Q: What does harmonic transition-state theory on r²SCAN+rVV10//rev-vdW-DF2 give for the Ru(CH$_2$CHCHCH$_2$)(CO)$_2$* fragmentation step giving Ru(CO)$_2$* + CH$_2$CHCHCH$_2$* on an Ru(0001) slab (remark: the same calculation in rev-vdW-DF2 missed its lab check on barriers; the saddle has no imaginary mode on a rigid slab)?
A: The log10 k$_f$(200 °C) in s⁻¹ is 11.0, the log10 k$_f$(300 °C) in s⁻¹ is 11.3, the log10 k$_f$(400 °C) in s⁻¹ is 11.5 and the base-10 logarithm of the per-site reverse rate constant in s⁻¹ at 300 °C and unit coverages is 6.9.